DFT results

formula & space group & case & theory & remark & result \\
\hline
solid Cu(C9H13N2)2 (C9H13N2 has SMILES C(=C1CCC[N-]1)C1=NCCC1) & - & molecular crystal, space group C2/c, Z = 4 in the primitive cell & PBE0-D4//rev-vdW-DF2 & the same calculation in rev-vdW-DF2 missed its lab check on differences between like compounds & sublimation energy at 0 K without ZPE 131.0 kJ/mol; ΔH$_{subl}$ at 298 K (est., static energy less 2RT) 126.1 kJ/mol; DFT-D4 dispersion term in the electronic sublimation energy 145.9 kJ/mol \\
(10$\bar{1}$4) facet of CoCl$_{2}$ & - & reaction Co(THF)* + 2 Cl* → Co vacancy + CoCl2(THF)(g) at a top Co atom (originally bonded to 5 Cl), simulation cell with a 1.49 nm² cross-section parallel to the surface & RPBE//r2SCAN+rVV10 & not checked against measurements & ΔE$_{des}$ of the etch product 0.51 eV \\
reaction step Ta(NH)Cl$_{5}$(ad) → Ta(HCl)NCl$_{4}$(ad) over ε-TaN(10$\bar{1}$1) with nitrogen termination & - & - & optB88-vdW//rev-vdW-DF2 & this method puts whole depositions too far uphill & reaction energy relative to isolated adsorbed species, without coadsorbate interactions 1.13 eV \\
Cu & No. 225 & N interstitial ($\mathrm{N_{i}}$), preferred site, N with 6 Cu nearest neighbors, NH$_{3}$ as N source and H$_{2}$ as by-product & r2SCAN+rVV10 on rescaled r2SCAN geometries & the same calculation in r2SCAN missed its lab check on heats of solution & solution energy without ZPE correction 2.90 eV; solution energy including r2SCAN zero-point energy 2.48 eV \\